Simulation summary

transition-state theory on optB88-vdW//r²SCAN+rVV10 predicts that the reaction [C2H5O]* + Ru(tmm)(CO)3 → [C2H5O]Ru(tmm)(CO)2* + CO (Ru(tmm)(CO)3 = tricarbonyl(trimethylenemethane)ruthenium) at a full inhibitor layer of ethanol (bound by EtOH → C2H5O* + ½ H2; 6.7 per nm²) on clean W(110) (at a gas pressure of 10 Pa, in a 1.48 nm² simulation cell) (remark: not checked against measurements; from a constrained structure, not a true saddle; with estimated vibrations) has a log10 of the surface reaction rate constant relative to the adsorbed state, k in s⁻¹, T = 250 °C of -40.3.